DFT results

| crystal | symmetry | method | relative total energy ΔE of the chalcopyrite structure [meV per atom] |
|---|---|---|---|
| NaScTe2 | R-3m | r²SCAN | 212 |